Computed values

## tetragonal cesium tetrabromopalladate(II) [P4_2/mnm]
r²SCAN+rVV10 results
remark: the crystal is unstable
ΔE for Br(s) release: 0.64 eV per Br atom

## Tl3Zr2Br9 [P63/m]
rev-vdW-DF2 results
remark: the crystal is unstable
ΔE for Br(s) release: 1.65 eV per Br atom

## orthorhombic BiCa4Br5 [Cmmm]
r²SCAN+rVV10 results
remark: the crystal is unstable
ΔE for Br(s) release: 3.35 eV per Br atom

## cubic cesium hexabromopalladate(IV), species: Br, start: crystal
r²SCAN results
ΔE for Br(s) release: 0.43 eV per Br atom
relative mass loss Δm/m_0 for the first Br removal step: 9.4 %

## hexagonal Hf2Tl3Br9 [P6_3/m]
rev-vdW-DF2 results
remark: the crystal is unstable
ΔE for Br(s) release: 1.68 eV per Br atom

## orthorhombic CsPbBr3 [Pnma]
r²SCAN+rVV10 results
remark: the crystal is unstable
ΔE for Br(s) release: 1.62 eV per Br atom

## hexagonal cesium magnesium bromide [P6_3/mmc]
r²SCAN+rVV10 results
ΔE for Br(s) release: 2.71 eV per Br atom
relative mass loss Δm/m_0 for the first Br removal step: 40.3 %

## orthorhombic PdCs3Br [Cmcm]
optB86b-vdW results
remark: the crystal is unstable
ΔE for Br(s) release: 3.34 eV per Br atom

## hexagonal Fe2Cs3Br9 [P6_3/mmc]
r²SCAN+rVV10 results
ΔE for Br(s) release: 0.93 eV per Br atom
relative mass loss Δm/m_0 for the first Br removal step: 13.0 %

## monoclinic Y2CaBr6 [C2/m]
rev-vdW-DF2 results
remark: the crystal is unstable
ΔE for Br(s) release: 1.81 eV per Br atom

## rhombohedral AlFeBr6 [R3], species: Br
r²SCAN results
ΔE for Br(s) release: 0.42 eV per Br atom
relative mass loss Δm/m_0 for the first Br removal step: 5.7 %